## monoclinic hafnia (P21/c), substitutional La impurity at the Hf site adjacent to a substitutional W impurity at the Hf site, charge +2, spin 1/2, about C1 symmetry, nucleus: O with 3 Hf at 2.04 to 2.14 Å, 2.83 Å from the atom with the most spin
DD-PBE0 on HSE06 geometries results
¹⁷O isotropic hyperfine coupling constant: -2.55 MHz
¹⁷O dipolar hyperfine coupling T (A∥ = a_iso + 2T): -2.96 MHz
atomic spin population (Voronoi partitioning): 0.016 electrons

## baddeleyite (zirconium dioxide), substitutional Nb impurity at the Zr site adjacent to an O vacancy defect, charge +2, spin 1/2, on the O site with 3 Zr at a mean 2.09 Å, about C1 symmetry, nucleus: O with 1 Nb at 1.93 Å and 2 Zr at 2.18 to 2.24 Å, 1.93 Å from the atom with the most spin
PBEsol on HSE06 geometries results
¹⁷O isotropic hyperfine coupling constant: 2.10 MHz
¹⁷O dipolar hyperfine coupling T (A∥ = a_iso + 2T): -2.73 MHz
atomic spin population (Voronoi partitioning): 0.021 electrons